DFT results

[DFT (r2SCAN)] orthorhombic Sr3Rh2Au2Ge4 in No. 71: unscreened intraband plasma energy = 3.03 eV, minimum Drude plasma frequency over polarization directions = 2.09 eV, lowest plasmon frequency = 13.29 eV, quasi-static Q_LSPR (−ε1/ε2) at 633 nm = 0.05, percentage of solar radiation absorbed by an opaque slab = 48 %, light transmittance τv of a 10 nm layer = 36 %
[DFT (r2SCAN)] hexagonal TbMn6Sn6 in No. 191: mean Bader charge on terbium atoms = 1.44 e, mean Bader charge on manganese atoms = 0.31 e, mean Bader charge on tin atoms = -0.55 e
[r²SCAN shifted to the HSE06 gap] RbGaBP2O8(OH) in P21/c: static refractive index n(0) = 1.58, high-frequency relative permittivity = 2.48, real refractive index (589 nm) = 1.59, optical anisotropy Δn in the long-wavelength limit = 0.012, Δn(589 nm) = 0.012, V-number = 86
[DFT (r2SCAN)] tetragonal La2PdAg3Sn4 in No. 115: DOS at EF = 0.43 per eV per atom
[DFT (r2SCAN)] monoclinic Hf3TaSb in No. 12: ħω_p = 2.65 eV, square root of the mean-square Fermi velocity = 2.75 ×10⁵ m/s, ρ0λ product = 20.7 ×10⁻¹⁶ Ω m², lowest Drude plasma frequency = 1.62 eV, maximum Drude plasma frequency = 3.26 eV, ρ0λ along the best axis = 14.2 ×10⁻¹⁶ Ω m²
[DFT (r2SCAN)] cubic CuSn4S8 in No. 216: CIE L* = 57, CIE a* = -1, CIELAB b* (+ yellow, − blue) = -3, metric chroma C*ab = 3
[r²SCAN+rVV10] La2SI2 in R-3m: per-atom electron population of the occupied La(5d) states = 2.1, per-atom electron population of the occupied La(4f) states = 0.2, EF-referenced center of mass of the occupied La 4f partial DOS = -2.71 eV, per-atom electron population of the occupied S(3p) states = 4.4, EF-referenced center of mass of the occupied S 3p partial DOS = -4.95 eV, per-atom electron population of the occupied I(5p) states = 5.2
[r²SCAN + spin-orbit coupling] trigonal SrCu2GeS4 in No. 154: spin-splitting energy ΔE (VB) = 30 meV, valence-band spin-splitting coefficient α = 0.33 eV Å, spin splitting of the conduction band = 0.00 meV
[r²SCAN+rVV10] monoclinic C24H28O11S2 in No. 5: V/N = 9.6 Å³ per atom
[r²SCAN shifted to the HSE06 gap] orthorhombic LiCaN in No. 62: index of refraction for a-polarized light (589 nm) = 2.49, refractive index along the b axis at 589 nm = 2.39, c-axis refractive index at 589 nm = 2.42
[DFT (r2SCAN)] cubic FeCoRhGa in No. 216: ε′(633 nm) = 13, optical dielectric constant (imaginary part, 633 nm) = 40
[DFT (r2SCAN)] ZrRhIn5 in P4/mmm: ε′(633 nm) = 4.5, optical dielectric constant (imaginary part, 633 nm) = 22
[DFT (r2SCAN)] orthorhombic CaLaGe3 in No. 63: per-atom electron population of the occupied Ge(4p) states = 3.0, EF-referenced center of mass of the occupied Ge 4p partial DOS = -2.93 eV
[DFT (r2SCAN)] orthorhombic Mg5Ag6Au in No. 71: DOS at EF = 0.28 per eV per atom
[DFT (r2SCAN)] orthorhombic Sc2MgZr4 in No. 65: per-atom electron population of the occupied Sc(3d) states = 1.8, EF-referenced center of mass of the occupied Sc 3d partial DOS = -0.86 eV, per-atom electron population of the occupied Zr(4d) states = 3.2, EF-referenced center of mass of the occupied Zr 4d partial DOS = -1.34 eV
[DFT (r2SCAN)] BaMg3Ir in Pm-3m: ε2^inter(3 eV) = 9.9, ε2^inter(5 eV) = 3.6
[DFT (r2SCAN)] orthorhombic LaCo3P2 in No. 59: mean Bader charge on lanthanum atoms = 1.45 e, mean Bader charge on cobalt atoms = 0.06 e, mean Bader charge on phosphorus atoms = -0.82 e
[DFT (r2SCAN)] HP-KB3O5: minimum boron–oxygen bond distance d_min = 1.37 angstrom, minimum potassium–oxygen bond distance d_min = 2.64 angstrom
[r²SCAN+rVV10] Y8Te4Se3S in R-3m: V/N = 25.9 Å³ per atom
[DFT (r2SCAN)] tetragonal Hf2TaCo in No. 123: per-atom electron population of the occupied Hf(5d) states = 3.1, EF-referenced center of mass of the occupied Hf 5d partial DOS = -2.22 eV, per-atom electron population of the occupied Ta(5d) states = 4.0, EF-referenced center of mass of the occupied Ta 5d partial DOS = -1.79 eV, per-atom electron population of the occupied Co(3d) states = 7.8, EF-referenced center of mass of the occupied Co 3d partial DOS = -2.42 eV
[r²SCAN+rVV10] triclinic C11H16N2O6Zn in No. 1: incompressibility = 28 GPa
[r²SCAN shifted to the HSE06 gap] monoclinic Tl3Mg2SbS6 in No. 12: static refractive index n(0) = 3.02, high-frequency relative permittivity = 9.10, real refractive index (589 nm) = 3.07, optical anisotropy Δn in the long-wavelength limit = 0.546, Δn(589 nm) = 0.107, direct absorption onset at α = 1 μm⁻¹ = 0.64 eV
[DFT (r2SCAN)] orthorhombic BaSrSnGe in No. 38: per-atom electron population of the occupied Ge(4s) states = 1.6, EF-referenced center of mass of the occupied Ge 4s partial DOS = -8.15 eV, per-atom electron population of the occupied Ge(4p) states = 3.6, EF-referenced center of mass of the occupied Ge 4p partial DOS = -2.01 eV
[DFT (r2SCAN)] La5Os2O12 in C2/m: effective mass of electrons along the crystallographic a axis = 4.7 m_0, effective mass of electrons along the crystallographic b axis = 18 m_0, electron effective mass perpendicular to the ab plane = 28 m_0
[DFT (r2SCAN)] alpha-quartz BeF2: incompressibility = 24 GPa; vs experimental value: BeF2 (amorphous): bulk modulus = 19 GPa (adiabatic)
[r²SCAN+rVV10] triclinic KLiAg2Cl6 in No. 1: DOS at EF = 0.096 per eV per atom
[r²SCAN+rVV10] AgTaS3 in P21/m: effective mass of electrons in the layer plane = 0.34 m_0, electron effective mass mn* (density of states) = 0.82 m_0, effective DOS Nc (T = 300 K) = 1.9e+19 cm^-3, energy separation to the next conduction band = 0.48 eV, mh = 0.35 m_0, in-plane hole effective mass = 0.24 m_0
[r²SCAN+rVV10 shifted to the HSE06 gap] CuIn3Se5 in P1: theoretical energy difference ΔE (absorption onset minus band gap) = 0.07 eV, direct absorption onset at α = 10 μm⁻¹ = 2.42 eV, direct contribution to the absorption coefficient at 589 nm = 6.9 per μm, ideal solar cell efficiency for a 0.5 μm thick absorber with direct absorption only = 30.8 %
[DFT (r2SCAN)] monoclinic Y6GeAs5 in No. 12: 44 component of the elastic stiffness tensor in Voigt notation = 61.3 GPa, 55 component of the elastic stiffness tensor in Voigt notation = 60.4 GPa, 66 component of the elastic stiffness tensor in Voigt notation = 47.9 GPa, 15 component of the elastic stiffness tensor in Voigt notation = -20.6 GPa, 25 component of the elastic stiffness tensor in Voigt notation = 21.6 GPa, 35 component of the elastic stiffness tensor in Voigt notation = -1.0 GPa
[DFT (r2SCAN)] PrMg2Cu9 in P63/mmc: shear modulus G = 44.6 GPa, Young's modulus = 118 GPa, Poisson ratio (ν) = 0.32, crystal density = 7.21 g/cc, hydrostatic bulk modulus = 108 GPa, A^U = 0.02
[DFT (r2SCAN)] tetragonal Ir2TiIn in No. 123: incompressibility = 206 GPa
[DFT (r2SCAN)] monoclinic AgNiSe3 in No. 12: silver 4d density of states at the Fermi energy per eV per silver atom = 0.062, nickel 3d density of states at the Fermi energy per eV per nickel atom = 0.15, selenium 4p density of states at the Fermi energy per eV per selenium atom = 0.13